formula	case	theory	result
the transition state of the gas-phase abstraction Rh(acac)(cod) + H → Rh(CH3C(O)CHC(CH2)O)(cod) + H2	doublet path; acac: acetylacetonate, cod: 1,5-cyclooctadiene	ωB97X-D3(BJ)	magnitude of the imaginary frequency 1482 cm-1; total Hirshfeld charge on the first reactant's atoms 0.01 e; net spin population on the first reactant's atoms 0.55
TS of the ligand exchange ZrF4(g) + Si2H6(g) → ZrHF3(g) + SiH3SiH2F(g)	on the singlet surface	ωB97X-D3(BJ)	magnitude of the imaginary frequency 220 cm-1; Zr-Si distance (additional bond between the two reactants) 3.04 Å; Zr-Si Mayer bond order (additional bond between the two reactants) 0.19; total Hirshfeld charge on the first reactant's atoms -0.09 e
transition state of the gas-phase reaction Mo(N(CH3)2)4 + SiH3NHSiH3 → Mo(N(SiH3)2)(N(CH3)2)3 + HN(CH3)2	singlet path; second reactant: a molecular model of an imide bridge; surface modeled: silicon nitride	ωB97X-D3(BJ)	magnitude of the imaginary frequency 1091 cm-1; total Hirshfeld charge on the first reactant's atoms 0.26 e
transition state of the gas-phase addition Ta((CH3)3CN)(N(CH3)2)3 + SiH4 → TaH(SiH3NC(CH3)3)(N(CH3)2)3	on the singlet surface	ωB97X-D3(BJ)	magnitude of the imaginary frequency 168 cm-1; Ta-Si distance (additional bond between the two reactants) 2.90 Å; Ta-Si Mayer bond order (additional bond between the two reactants) 0.30; total Hirshfeld charge on the first reactant's atoms 0.22 e
transition state of the gas-phase reaction Hf(CH3)2Cp2 + SiH3OH → Hf(OSiH3)(CH3)2Cp + CpH	singlet path; second reactant: a molecular model of a lone silanol, in its smallest model; surface modeled: silica	ωB97X-D3(BJ)	magnitude of the imaginary frequency 1220 cm-1; total Hirshfeld charge on the first reactant's atoms 0.06 e
transition state for the gas-phase reaction of Si(CH3)3(OCH3) with SiH3NHSiH3 to give Si(CH3)3(N(SiH3)2) and CH3OH	singlet path; second reactant: a molecular model of an imide bridge; surface modeled: silicon nitride	ωB97X-D3(BJ)	magnitude of the imaginary frequency 764 cm-1; total Hirshfeld charge on the first reactant's atoms -0.12 e
gas-phase TS for protolytic formation of Ga(NH2NH)(C2H5)2 from Ga(C2H5)3 and N2H4 with release of C2H6	on the singlet surface	ωB97X-D3(BJ)	magnitude of the imaginary frequency 1564 cm-1; Ga-H distance (additional bond between the two reactants) 1.84 Å; Ga-H Mayer bond order (additional bond between the two reactants) 0.15; total Hirshfeld charge on the first reactant's atoms 0.01 e
saddle point of the gas-phase WF6 + HOSiH2OSiH2OH → W(OSiH2OSiH2OH)F5 + HF reaction	singlet path; second reactant: a molecular model of a pair of neighbouring silanols; surface modeled: silica	ωB97X-D3(BJ)	magnitude of the imaginary frequency 361 cm-1; total Hirshfeld charge on the first reactant's atoms -0.02 e